DFT results

r2SCAN meta-GGA gives a (010) slab of Pd₂Nb (Immm) (9.8 Å film) a surface energy σ of 2.49 J m⁻².
optB88-vdW gives Au replacing Rh in RhNb₃ (Pm3̄n) (12.5% Au) a density of states N(E) averaged over approximately E_F ± 0.4 eV of 1.000 states/eV per atom.
r2SCAN meta-GGA gives Ru₃Ta (Pm3̄m) a density of states N(E) averaged over approximately E_F ± 0.4 eV of 1.060 states/eV per atom.
HSE06 hybrid DFT predicts that Mg₃S₂Se (Immm) has a cell length a of 3.734 Å, a unit-cell parameter b of 5.293 Å, a c of 11.22 Å, a density of 3.236 g/cm3, a mean NN distance of 2.600 Å and a shortest interatomic distance of 2.579 Å.